Simulation summary

tetragonal BaLaMn2S5 [No. 123], -0.75% biaxial strain in the (001) plane by PBEsol => density of states N(E) averaged over approximately E_F ± 0.2 eV 0.380 states/eV per atom, spin polarization around the Fermi energy -8.37 %, largest atomic spin magnetic moment 3.650 Bohr magnetons, MAE per atom (> 0 for easy axis) 0.013 meV per atom, MAE density (easy axis if positive) 0.101 MJ/m³, local orbital moment on the most magnetic species 0.003 Bohr magnetons
hexagonal TaAg5 [No. 189] by HSE06 => density of states N(E) averaged over approximately E_F ± 0.2 eV 0.306 states/eV per atom
monoclinic Ag2In5 [No. 12] by r2SCAN => density of states N(E) averaged over approximately E_F ± 0.2 eV 0.397 states/eV per atom
tetragonal Cu2CrGeSe4 [No. 121] by MS-B86bl => density of states N(E) averaged over approximately E_F ± 0.2 eV 0.335 states/eV per atom, spin polarization around the Fermi energy 94.42 %, largest atomic spin magnetic moment 3.675 Bohr magnetons
tetragonal SnNi3 [No. 139] by optB88-vdW => density of states N(E) averaged over approximately E_F ± 0.2 eV 0.878 states/eV per atom
hexagonal Nb6FeBi2 [No. 189], -3% biaxial strain in the (11-20) plane by MS-B86bl => density of states N(E) averaged over approximately E_F ± 0.2 eV 0.728 states/eV per atom
hexagonal TiMoS4 [No. 187] by LDA => density of states N(E) averaged over approximately E_F ± 0.2 eV 0.282 states/eV per atom
tetragonal ordered TiIn0.5Al0.5 [No. 123], -0.8% biaxial strain in the (100) plane by HSE06 => density of states N(E) averaged over approximately E_F ± 0.2 eV 0.541 states/eV per atom, mean Fermi velocity ⟨v_F⟩ 4.285 10⁵ m/s, strain energy per atom 1.517 meV per atom, direction-averaged in-plane stress σ_ip (positive for tension) -1.902 GPa
orthorhombic CaMg [No. 62] by optPBE-vdW => density of states N(E) averaged over approximately E_F ± 0.2 eV 0.759 states/eV per atom
hexagonal Pd5Pt [No. 189], on the lattice of Pd5Ni by PBEsol => density of states N(E) averaged over approximately E_F ± 0.2 eV 2.174 states/eV per atom, arithmetic mean of the Voigt and Reuss shear moduli 56.85 GPa, Young's modulus (Voigt–Reuss–Hill average) 159.4 GPa, C11 351.3 GPa, C12 247.5 GPa, C13 212.5 GPa
tetragonal ScPt2Ni [No. 139] by PBEsol+SOC => density of states N(E) averaged over approximately E_F ± 0.2 eV 1.097 states/eV per atom, largest atomic spin magnetic moment 0.371 Bohr magnetons, largest orbital moment magnitude on any atom 0.031 Bohr magnetons
hexagonal Zr3Pd2NiAl3 [No. 189], +1% uniaxial strain along [11-20], other dimensions held by TASK => density of states N(E) averaged over approximately E_F ± 0.2 eV 0.319 states/eV per atom